DFT results

| Crystal | Space group | System | Method | Result |
|---|---|---|---|---|
| RbK2LaBr6 | R3 | - | vdW-DF2 | heat of formation -2.19 eV per atom |
| Rb2LaBiTe3S | Pm | - | hybrid DFT (HSE06) | heat of formation -1.24 eV per atom |
| BeMgSn2P4 | I-42m | - | rVV10 | elastic stiffness coefficient c13 48.51 GPa; elastic stiffness coefficient c33 87.19 GPa; elastic stiffness coefficient c44 47.71 GPa; Hill-averaged Poisson ratio 0.262; v_L (polycrystal) 5.612 km/s; transverse wave speed c_T in a polycrystalline solid 3.189 km/s |
| zincblende aluminum nitride | - | +3% biaxial strain parallel to (001), zero out-of-plane strain | mBEEF | strain energy 25.51 meV per atom; average in-plane stress (σ_xx + σ_yy)/2 (tensile > 0) 12.82 GPa |